Calculated properties

1. layered hexagonal polymorph of GaN (kept unbuckled) with zinc on 6.25% of the metal sites and 2.08% of the nitrogen sites vacant for charge balance, fully relaxed, single Ga45Zn3N47 SQS: DFT-r2SCAN (remark: not checked against measurements) ΔE vs. wurtzite (B4) 449.8 meV per formula unit